Computed values

Calculations on an O atom (of a hydroxyl; neighbours Zn at 2.08 Å (which has 5 O), Zn at 2.11 Å (4 O), In at 2.19 Å (5 O); H at 0.975 Å; 0.98 Å from the defect) at interstitial H (charge +1; as a hydroxyl; nearest metals Zn at 2.5 Å, Zn at 2.5 Å, In at 2.7 Å, Ga at 3.0 Å and Ga at 3.0 Å) in amorphous InGaZnO4 (cooled at 270 K/ps) (1 eV broadening, energy scale calibrated to ZnO's measured peak) with r²SCAN with half a core hole (remark: not checked against measurements; a learned potential made the glass) yield a peak cross-section of the O K-edge absorption (1st of 3 peaks) of 1.13 Mb, a peak cross-section of the O K-edge absorption (2nd of 3 peaks) of 1.41 Mb and a peak cross-section of the O K-edge absorption (3rd of 3 peaks) of 0.86 Mb.